DFT results

DD-PBE0 on HSE06 geometries gives Mn on B's site in BN (F-43m) (charge -1, spin 5/2, about Td symmetry, nucleus: B with 4 N at 1.56 to 1.57 Å, 4.42 Å from the atom with the most spin, mean of 12 alike) an a_iso(¹¹B) of 0.03 MHz, an A_dip(¹¹B) (A∥ = A_iso + 2A_dip) of 0.27 MHz, a boron-11 quadrupole coupling constant (QCC) of -0.14 MHz and a Voronoi spin population of the atom of 0.001 electrons.
DD-RSH-CAM predicts that Nb incorporated on the C sublattice in silicon carbodiimide nitride (Aea2) (remark: less sure for a partly filled d or f shell; this method missed its lab check) has a (+2/+1) CTL above the VBM of 1.25 eV, a (+2/+1) CTL below the CBM of 6.21 eV, a (+1/-1) CTL above the VBM of 4.29 eV and a (+1/-1) CTL below the CBM of 3.17 eV.
r²SCAN+rVV10 gives the band of the Si-O stretch of OH bonded to Si (mixed with the bend of OH bonded to Si; motion of the slab's own bonds; the higher in wavenumber of 2 such; 4 modes per cell) on SiO₂(101) (α-cristobalite, 4.9 single silanols/nm²) (1.6 nm² supercell) (remark: such values missed their lab check in r2SCAN+rVV10) an ω_harm (lowest mode of the band) of 953 cm⁻¹ and a harmonic vibrational frequency of the band's highest mode of 959 cm⁻¹.
HSE06-D3(BJ)//r²SCAN+rVV10 gives the ligand transfer F* + SiCl(CH3)3 → Cl* + SiF(CH3)3, which hands Cl to a top Al atom (originally bonded to 4 F and 2 O) on amorphous AlOF (1.39 nm² cell) (remark: r2SCAN+rVV10 missed its lab check on barriers; a more strongly bound state lies off this path; one site of one small amorphous model; the starting site has a lower form) a max_(i<j) (E_j − E_i) along the reaction path, including desorption of 1.31 eV.
r²SCAN gives an O atom (bonded to 3 Ga; 3.84 Å from the defect) at an O vacancy holding one H (charge +1; as H on metal; the missing O was bonded to 3 Ga; nearest metals Ga at 1.9 Å, Ga at 2.2 Å, Ga at 2.6 Å, Ga at 2.7 Å and Ga at 2.9 Å) in Ga₂O₃ in the amorphous phase (remark: not checked against measurements; a learned potential made the glass; without the cell's charged background, about 0.2 eV higher per unit of positive charge; with the core hole its sign may differ) an O 1s binding energy shift without final-state effects, relative to the O average in the defect-free film of -0.07 eV and an initial-state contribution to the O 1s binding energy shift, referenced to the same atom with no defect present of 0.06 eV.
r²SCAN on r²SCAN+rVV10 geometries predicts that a C atom (bonded to 3 H and C; one of 2 alike) of intact adsorbed iPrOH on clean (0001) surface of hexagonal La₂O₃ (coverage 0.83 × 10¹⁴ cm⁻²) has a ground-state q_Bader(C) of 0.04 e and an initial-state C 1s CLS range over like atoms (max − min) of 0.15 eV.
r²SCAN gives an extra Ir atom in amorphous SiOₓ with x = 1.75 (total charge +3, E_F halfway between the band edges, sample mean over cells with the metal at each cell's lowest-energy site) (remark: not checked against measurements; the glass is a bond-switching model) a solution energy relative to bulk Ir of 8.29 eV and a solution energy relative to a free Ir atom of 1.19 eV.
rev-vdW-DF2 predicts that the reaction SiHCH2CHCH2* → SiCH2CHCH2* + H* on Ni/Si-terminated NiSi(010) (axes b < a < c) (remark: not checked against measurements) has a ΔE_rxn (species adsorbed separately) of 0.00 eV.
rev-vdW-DF2 gives an ordered monolayer of the sulfonic acid C4H10O3S (R-SO3H → RSO3* + H*, R = butyl, H* on a surface anion) on bare tetragonal SrTiO3(001), TiO2-ended (4.95 molecules per nm², 3 per cell) (remark: not checked against measurements) a per-molecule reaction energy ΔE_r (from the uncoated surface and gaseous reactant, ΔE_r < 0 favorable) of -2.27 eV and a ΔE_rxn per unit area (vs uncoated surface + gas, negative if exothermic) of -11.2 eV/nm².
transition-state theory on RPBE with PBEsol's prefactor predicts that one Au adatom at the triangular-microfaceted B step of the Rh(111) surface (remark: the same calculation in r2SCAN+rVV10 missed its lab check on barriers; only a scale, as the barrier is under 3 kT) has a rate constant k(250 °C) per path for terrace hops of 9.4e+10 s⁻¹ and a rate constant k(400 °C) per path for terrace hops of 1.6e+11 s⁻¹.
HSE gives Zn incorporated on the Sn sublattice neighboring Ta incorporated on the Sn sublattice in rutile stannic oxide (charge +1, spin 1, about C1 symmetry, nucleus: Sn with 6 O at 2.03 to 2.07 Å, 4.7 Å from the atom with the most spin) (remark: the isotropic part lacks core polarization) an a_iso(¹¹⁹Sn) of 11.5 MHz and an A_dip(¹¹⁹Sn) (A∥ = A_iso + 2A_dip) of 0.19 MHz.
rev-vdW-DF2 predicts that the elementary reaction CCHCHCC* → CHCHC* + C2* on the Sc–Si termination of ScSi(010) (indices for a cell with c < a < b) has a breaking C–C bond length in the transition state of 1.92 Å, a magnitude of the imaginary frequency at the transition state in the rigid-slab approximation of 285 cm⁻¹, a q_Bader(ads) at the TS of -3.81 e and a ΔE_ZPE‡ for the forward reaction of -0.05 eV.
HSE gives Ta incorporated on the Hf sublattice neighboring In incorporated on the Hf sublattice in monoclinic hafnia (P2₁/c) (charge -1, spin 1/2, about C1 symmetry, nucleus: O with 3 Hf at 2.12 to 2.27 Å and 1 Ta at 2.18 Å, 2.18 Å from the atom with the most spin) an isotropic part of the ¹⁷O hyperfine tensor of 0.95 MHz, a ¹⁷O anisotropic HFCC A_aniso (A∥ = A_iso + 2A_aniso) of -3.34 MHz, a C_Q(¹⁷O) of 1.18 MHz, an asymmetry parameter η of 0.77, a Voronoi spin population of the atom of 0.035 electrons and a p-orbital spin population in the atom's PAW sphere of 0.006 electrons.
rev-vdW-DF2 predicts that the surface reaction Al(CH₃)₃I(ads) + MoO₂I(ads) → Al(CH₃)₂I(ads) + MoO₂(CH₃)I(ads) on Mo(111) (remark: this method puts whole depositions too far uphill; a pose with a barely broken bond is lower) has a ΔE_rxn (species adsorbed separately) of -1.35 eV.
r²SCAN gives Hf migration by the vacancy mechanism in Ta2N (P-31m) (on Ta's site, paired with a vacancy of Ta) (remark: not checked against measurements) a solute–vacancy binding energy (positive = attractive) of 0.03 eV.
transition-state theory on RPBE predicts that Sb/Ru(0001) (single adatom, 1 ML H in fcc hollows) (remark: the same calculation in r2SCAN+rVV10 missed its lab check on barriers; the prefactor is assumed, and may be tenfold off) has a jump rate per path along the easiest diffusion direction at 25 °C of 2.2e-05 s⁻¹, a jump rate per path along the easiest diffusion direction at 100 °C of 0.090 s⁻¹, a jump rate per path along the easiest diffusion direction at 250 °C of 1200 s⁻¹ and a jump rate per path along the easiest diffusion direction at 400 °C of 260000 s⁻¹.
RPBE//rev-vdW-DF2 gives the decomposition of chemisorbed or physisorbed Al(C₂H₅)₃F to surface-bound Al(C₂H₅)₃ and F on Al/Ru-terminated RuAl(110) (remark: this method puts whole depositions too far uphill; a bond is so stretched that an adsorbate may be little more than its pieces) a ΔE_rxn (species adsorbed separately) of 0.15 eV.
ωB97M-V/SMD//B3LYP-D4 with no outer waters predicts that the aqueous species Pb(C₆H₅O₂)(H₂O)₂⁺ (distorted seesaw, singlet, ligand bound by 1 phenolic O and 1 phenolic OH, protonated at coordinated phenolic O; ligand, in any protonation state: catecholate) has a Wiberg index for Pb bonding to the phenolic O of the ligand of 0.48, a Wiberg bond order from Pb to the ligand's phenolic OH of 0.19, a lowest Pb–H2O bond order (Wiberg) of 0.22 and a maximum lead–water bond order (Wiberg) of 0.25.
r²SCAN+rVV10 gives a HfSe₂ monolayer capped by SnSSe (Se-Sn-S from the bottom), with the cap layer shifted 1/6 of the long in-plane cell diagonal from AbC CaB stacking (bottom-up stacking notation with anions in capitals, lattice-matched by strain, the AbC AbC registry lies at 1/3) (remark: not checked against measurements) a ΔE_stack vs. AbC AbC of 48.54 meV per unit cell, an interlayer distance between facing atomic planes of 3.517 Å and a change in electrostatic potential from the bottom vacuum to the top vacuum of -253.3 mV.
PBEsol on r²SCAN geometries predicts that interstitially incorporated Ir in amorphous InGaZnO₄ (total charge +3, E_F halfway between the band edges, sample mean over cells with the metal at each cell's lowest-energy site) (remark: not checked against measurements; a learned potential made the glass; charge or spin leaves the guest in some cells) has a solution energy relative to bulk Ir of 0.14 eV and a solution energy relative to a free Ir atom of -8.23 eV.
r²SCAN+rVV10 gives the reaction Si-O + CH3OH → Si-OCH3 + H-O of one molecule with one Si-O bond in OSG (SiCOH) with one methyl group per Si atom (modeled as Si₂₂C₂₂O₃₃H₆₆) (at one Si–O–Si linkage of 132°, 1.63 Å breaking bond selected for a low-energy saddle point, target Si bonded to 3 O and 1 C, leaving O to 2 Si) (remark: the glass is a bond-switching model; the highest of 2 saddles) a ΔE_ZPE at the TS (vs. free gas + empty glass) of -0.02 eV.
r²SCAN+rVV10 predicts that a near-interface O dangling bond bonded to three Hf for a-HfO₂ on 1L-WS₂ (1.8 Å into the amorphous HfO2 from interface 1, total charge 0, reaction: O-H + H′2 → O-H′ + HH′) (remark: one path at one site in one model; an end point may not be fully relaxed; more than one step, with one saddle converged; the path dips below its end; not checked against measurements) has a reverse reaction barrier of 1.04 eV.
RPBE on rescaled r²SCAN geometries predicts that the Mo-Mo pair (Mo on Cu's site) in Cu (Fm-3m) (108-site supercell, 2.37 Å apart, on lattice sites 2.53 Å apart, sharing 4 host neighbours) (remark: the same calculation in r2SCAN missed its lab check on indium's pairs in Cu and Ag; the interaction reaches far, so further shells and periodic images may matter) has an E_b (positive if bound) of 1.166 eV.
LAK ΔSCF on r²SCAN geometries gives an In atom (neighbours O at 2.06, 2.13, 2.13, 2.18, 2.22 and 2.30 Å; nearest metal In at 3.16 Å) in amorphous InGaO_x (In/Ga = 2/1) (sample 7, generated by quenching, no defect introduced) (remark: not checked against measurements; a learned potential made the glass) an E_B(In 3d) − ⟨E_B(In 3d, defect-free film)⟩ of -0.28 eV.
rev-vdW-DF2 gives the reaction acac* → CH3C(CH)O* + CH3CO* on Al-terminated NiAl(100) (acac: acetylacetonate) (remark: not checked against measurements) a ΔE_rxn (species adsorbed separately) of -0.49 eV.
optB88-vdW//rev-vdW-DF2 predicts that SiH₂Cl on Si-terminated NiSi₂(111) with a preadsorbed PF₃ density of 1.7 × 10¹⁴ cm⁻² (1.15 nm² surface supercell) (remark: the same calculation in rev-vdW-DF2 missed its lab check on clean surfaces; an adsorbed state may be short-lived) has a formation energy E_f with respect to gaseous SiH₄, HCl and H₂ of -1.73 eV and a weakening of adsorption relative to the clean surface (positive if weaker) of -0.14 eV.
r²SCAN+rVV10 predicts that the band of the torsion of CH3 bonded to C (mixed with the skeletal bend at N bonded to two C and Hf; 2 modes per cell) at the reacting site after the step Si-H* + Hf(NEt2)4 → Si-Hf(NEt2)3* + HNEt2 on Si(100)-(2×1) with the dangling bond of each dimer atom saturated by H (1.2 nm² supercell) (remark: the product may have lower forms; less sure, as it couples to atoms that were held) has a contribution of the assigned motion to the band of 37 %.
ωB97M-V//r²SCAN+rVV10 predicts that hexafluorobutadiene adsorbed on bare bixbyite Y2O3(111) (coverage 0.52 per nm², reacted: split into 2 × F (on Y) and C4F4 (on O and Y), 2 C-F bonds opened) (remark: not checked against measurements; other products may be lower) has an adsorption energy of the reacted state relative to the gas-phase molecule (negative if exothermic) of -6.71 eV.
HSE gives the Al adatom on free-standing monolayer GeSe (puckered) (remark: the same atoms are lower as another defect; such sites, shapes and spins missed their lab check) a Bader net charge on aluminum in charge state 0 of 1.40 e, a M_tot (spin only, q = -1) of 0.0 Bohr magnetons, a shortest Al–Ge bond length, charge state -1 of 2.60 Å and a Bader net charge on aluminum in charge state -1 of 0.84 e.
HSE gives an O vacancy neighboring W incorporated on the Hf sublattice in HZO (Pc) (polar orthorhombic phase, Hf and Zr in alternate (001) planes, charge +1, spin 1/2, on the O site with 2 Hf and 2 Zr at a mean 2.19 Å, about C1 symmetry, nucleus: Zr with 6 O at 2.06 to 2.23 Å, 3.41 Å from the atom with the most spin) (remark: not checked against measurements) a ⁹¹Zr quadrupole coupling constant C_Q of -49.9 MHz and an asymmetry parameter η of 0.07.
TASK on r²SCAN+rVV10 geometries predicts that HfS2 (P-3m1) with Cl on 2.08% of the S sites (6.2×10²⁰ cm⁻³) (bulk layered crystal, periodic array of neutral dopants, at the undoped r2SCAN+rVV10 lattice, no spin-orbit coupling) (remark: the same calculation in HSE06 missed its lab check) has an optical effective mass of electrons m*_opt of 0.738 m_e and a bare plasma frequency ω_p of 1.08 eV.
r²SCAN gives zinc blende GaN with Li on 16.7% of the cation sites and Ta on 16.7% of the cation sites (stress-free, one quasi-random Ga32Li8Ta8N48 cell) (remark: not checked against measurements) a relative energy (wurtzite phase = 0) of -25.5 meV per formula unit.